orthorhombic TiWSi₄ (Amm2) by PBE → longest Ti bond length in the first coordination shell 2.709 Å
orthorhombic ordered TiSi₀.₅Ge₀.₅ (Pmmm) by PBE → longest Ti bond length in the first coordination shell 2.921 Å
orthorhombic NbTi₃O₈ (Immm), (001) in-plane biaxial strain of -1% by PBEsol → longest Ti bond length in the first coordination shell 1.993 Å, relative change in the (001) interplanar spacing 0.426 %
monoclinic CrTi₂VC₄ (C2/m), (100) in-plane biaxial strain of -0.8% by r2SCAN → longest Ti bond length in the first coordination shell 2.130 Å, relative change in the (100) interplanar spacing 0.458 %
brookite titanium(IV) oxide, (001) in-plane biaxial strain of -3% by PBE → longest Ti bond length in the first coordination shell 2.091 Å, relative change in the (001) interplanar spacing 3.035 %
orthorhombic TiTa (Cmmm), (001) in-plane biaxial strain of +2% by PBEsol → longest Ti bond length in the first coordination shell 2.863 Å, relative change in the (001) interplanar spacing -2.604 %
TaTiSi2 (Cmmm) by PBEsol → longest Ti bond length in the first coordination shell 2.894 Å
C54-titanium disilicide, (010) in-plane biaxial strain of +3% by PBE → longest Ti bond length in the first coordination shell 2.815 Å, relative change in the (010) interplanar spacing -0.471 %